| Crystal | Symmetry | Case | Functional | Shortest C–C bond length at the defect [Å] |
|---|---|---|---|---|
| 4H-SiC | P63mc | C on Si's site next to Sc on Si's site, 4H polytype, charge 0, Cs symmetry | PBEsol at r2SCAN's lattice | 1.424 |